DFT-PBEsol run on Si(001)-(2×1):H surface (termination intact outside the sites involved), band of the scissor of SbH2 bonded to Ge (one mode per cell) at the reacting site after the step SbH3(g) → SbH2* + H* (at the two atoms of one dimer (bare Ge and bare Ge)), 2.4 nm² surface cell (remark: the product may have lower forms) finished: harmonic wavenumber = 778 cm⁻¹
RPBE at r2SCAN's lattice run on α-quartz SiO2 (space group #154), P_{Si}–Mg_{Si} center, charge -1, C1 symmetry, local vibrational mode: the highest of 2, mainly a stretch of O-P (remark: its lab check passed, but had no case like this; may lie within the host's longitudinal optical band) finished: harmonic wavenumber = 1248 cm⁻¹
ωB97X-D3(BJ) run on gaseous CrOCl2⁻, quartet, anion of: dichlorooxochromium finished: ω_harm (mode 1 of 6, numbered by increasing wavenumber) = 102 cm⁻¹, ω_harm (mode 2 of 6, numbered by increasing wavenumber) = 103 cm⁻¹, ω_harm (mode 3 of 6, numbered by increasing wavenumber) = 194 cm⁻¹, ω_harm (mode 4 of 6, numbered by increasing wavenumber) = 316 cm⁻¹, ω_harm (mode 5 of 6, numbered by increasing wavenumber) = 408 cm⁻¹, ω_harm (mode 6 of 6, numbered by increasing wavenumber) = 1000 cm⁻¹
HSE06 at r2SCAN's lattice run on zinc-blende GaAs (space group F-43m), As on Ga's site next to C on As's site, charge -1, C3v symmetry, local vibrational mode: the highest of 2, 2-fold degenerate (remark: the cell may be too small) finished: ω_harm (64-site cell, 1 k-point) = 545 cm⁻¹
HSE06 at r2SCAN's lattice run on wurtzite GaN (space group P63mc), vacancy of Ga next to interstitial H, charge -1, C1 but nearly Cs symmetry, local vibrational mode: the 3rd highest of 4, a bend or wag of H across its bond to N finished: harmonic wavenumber = 1009 cm⁻¹
ωB97X-D3(BJ) run on gaseous CoF(OH)⁻, triplet, anion of: fluoro(hydroxo)cobalt finished: ω_harm (mode 1 of 6, numbered by increasing wavenumber) = 151 cm⁻¹, ω_harm (mode 2 of 6, numbered by increasing wavenumber) = 163 cm⁻¹, ω_harm (mode 3 of 6, numbered by increasing wavenumber) = 488 cm⁻¹, ω_harm (mode 4 of 6, numbered by increasing wavenumber) = 606 cm⁻¹, ω_harm (mode 5 of 6, numbered by increasing wavenumber) = 636 cm⁻¹, ω_harm (mode 6 of 6, numbered by increasing wavenumber) = 3859 cm⁻¹
r2SCAN+rVV10 run on clean Ru(0001), band of the umbrella of CH3 bonded to three Ru (one mode per cell) at the reacting site before the step Me* + H* → CH4 (earlier: CH4 dissociates at a bond to H), 1.0 nm² surface cell (remark: such values missed their lab check in r2SCAN+rVV10) finished: harmonic wavenumber = 1204 cm⁻¹, harmonic band position after H → D exchange = 903 cm⁻¹
RPBE at r2SCAN's lattice run on HfZrO4 (space group #7), H_{i}–Al_{Zr} center, polar orthorhombic phase, Hf and Zr in alternate (001) planes, charge 0, C1 symmetry, local vibrational mode: the highest of 2 found about its light atoms, mainly a stretch of O-H (remark: further local modes may be missing; rough, as the stretch pulls hard on its neighbours) finished: harmonic wavenumber = 3350 cm⁻¹
DFT-r2SCAN run on β-Si3N4 (space group #176), C_{Si}–C_{N} center, charge +1, C1 symmetry, local vibrational mode: the 3rd highest of 4, in a phonon gap (remark: its lab check passed, but had no case like this; the structure may be metastable in r2SCAN; less sure, as it changed much in a smaller cell; may lie within the host's longitudinal optical band) finished: harmonic wavenumber = 774 cm⁻¹, wavenumber ν̃ in the harmonic approximation with both defect C atoms labelled with C-13 instead of C-12 = 766 cm⁻¹
rev-vdW-DF2 run on hydroxylated (-111)-oriented monoclinic HfO2 surface with 2.3 × 10¹⁴ terminal and 2.3 × 10¹⁴ bridging OH per cm², band of the skeletal bend at Mo bonded to five C and O (mixed with the skeletal bend at O bonded to C and Hf; skeletal bend at C bonded to Mo and O; the 3rd highest in wavenumber of 3 such; one mode per cell) at the reacting site after the step Mo(CO)6 → Mo(CO)5* + CO, 1.3 nm² surface cell (remark: such values missed their lab check in r2SCAN+rVV10; the product may have lower forms) finished: harmonic wavenumber = 537 cm⁻¹
HSE06 at r2SCAN's lattice run on monoclinic ZrO2 (space group P21/c), Ta on Zr's site next to interstitial H, charge 0, C1 symmetry, local vibrational mode: the 3rd highest of 3 finished: harmonic wavenumber = 1013 cm⁻¹
HSE06 at r2SCAN's lattice run on β-Ga2O3 (space group C2/m), C on O's site next to Zn on Ga's site, charge +3, at a 4-fold site of Ga and a 3-fold site of O, C1 symmetry, local vibrational mode: the 2nd highest of 3 (remark: its lab check passed, but had no case like this) finished: harmonic wavenumber = 1434 cm⁻¹